Simulation summary

Crystal; System; Functional; Remark; Result
Si2H6 on amorphous Al2O3 with 7.2 OH/nm²; 0.90 intact molecules per nm²; r2SCAN+rVV10; "one small patch, and a learned potential made the glass; the surface is metastable, as it has a lower form"; "shortest nonbonded distance from adsorbate H to surface H 1.85 Å; largest change in Si-H bond length on adsorption 0.012 Å; largest change in Si-Si bond length on adsorption -0.004 Å"
α-AlF3(11-20); reaction AlH2* + F* + H2(g) → AlH3* + HF(g) at a top Al atom (originally bonded to 5 F), 1.39 nm² cell; r2SCAN+rVV10; "not checked against measurements; a state may be metastable"; reaction energy of the ligand's uptake 2.34 eV